compound  space group  case  method  remark  result
MnSbF8  C2  double counting: following, kelvin: 600  PBEsol+DMFT at 600 K, paramagnetic  -  energy gap from paramagnetic DMFT 3.7 eV; DMFT long-time local moment along one axis in the paramagnetic state, maximum over sites 3.9 μ_B; largest single-axis instantaneous local moment from dynamical mean-field theory 3.98 μ_B
Sc3Hf3NiGa2  P-62m  -  PBE  -  net magnetic moment μ 0.00 μB/atom
Co4YB3C  P21/m  -  PBE  -  average volume per atom 9.6 Å³/atom
tetragonal BaC2  I4/mmm  -  derived from diffusion Monte Carlo on cohesion (with LDA's fixed nodes, against r2SCAN)  -  DMC lowering of the cohesive energy 0.04 eV per atom
Ga4InCoZr  P4/mmm  -  r2SCAN  -  formation energy -0.34 eV per atom
Fe7Mn2Li7O16  P1  -  r2SCAN  -  density 3.75 g/cm³; energy relative to the most stable decomposition products 15 meV atom⁻¹; crystal binding energy relative to isolated atoms 4.91 eV per atom
La2Cu9Ga8  R-3m  -  r2SCAN  -  net magnetic moment μ 0.00 μB/atom
K2CuCl2F2  Cmce  -  r2SCAN+rVV10  the magnetic order is undecided  maximum on-site magnetic moment 0.69 μ_B; saturation magnetization 0.09 T; energy gain of the FM state over the most stable alternative spin configuration 0.0 meV per magnetic atom